Calculations on Bi8Ca21Br18 [Fm-3m] with HSEsol yield a magnetic moment of 0.00 μB per atom.
Calculations on NiYCaF7 [P2_1] with r2SCAN+U yield a formation energy of -3.73 eV per atom.
Calculations on AlGe5 [P-1] with r2SCAN meta-GGA yield a calculated band gap of 0.00 eV.
Calculations on a LiK2CsGe4(0 0 1) slab [Pnma] with r2SCAN meta-GGA yield an ionization energy of 2.31 eV.
Calculations on Sr2BaO3 [P-3m1] with AFQMC on cohesion (with the RPA's size correction) yield a cohesive energy by AFQMC of 5.14 eV per atom and a share of the cohesive energy that comes from correlation of 38 %.
With HSE06 hybrid DFT, we obtain for Al2MnNiO6 [R3] a calculated least direct gap of 3.44 eV, a density of 4.92 g/cm³ and an energy above competing phases of 54 meV/atom.
With r2SCAN meta-GGA, we obtain for MoScN2 [P-4m2] a volume of 10.6 Å³ per atom.
Calculations on a Mn2CuNaSe3(1 1 0) slab [Cmcm] with r2SCAN meta-GGA yield a surface energy of 0.43 J/m².
Calculations on Fe2F5 [C2/c] with r2SCAN+U yield a largest atomic moment of 4.05 μB and a magnetisation of 0.00 T.
With r2SCAN+U, we obtain for CaNiMoO6 [P-1] a density of 4.57 g/cm³ and an energy above competing phases of 63 meV/atom.
Calculations on TcBO4 [I4_1/amd] with r2SCAN meta-GGA yield a bulk modulus of 242 GPa.
Calculations on stannite-type SnCdCu2Se4 with r2SCAN meta-GGA yield a formation energy of -0.45 eV per atom.
Calculations on WAlO2Cl4 [C2/m] with r2SCAN meta-GGA yield a largest atomic moment of 0.37 μB, a magnetisation of 0.00 T and a lead of parallel spins over the best other order of -6 meV per magnetic atom.
Calculations on As2O3 [P21] with evGW0 yield a calculated band gap of 5.88 eV. In experiments on As2O3 (phase not stated), the band gap is 4.0 eV.
Calculations on a Pd3NiSr2(11-23) slab [R-3m] (spin-unpolarized) with r2SCAN meta-GGA yield a work function of 2.98 eV.
Calculations on alpha-AlNaH4 with r2SCAN meta-GGA yield a density of 1.32 g/cm³, an energy above competing phases of -14 meV/atom and a cohesive energy of 2.54 eV/atom. Measurements on it find a density of 1.27 g/cm³ (powder, over 98% pure).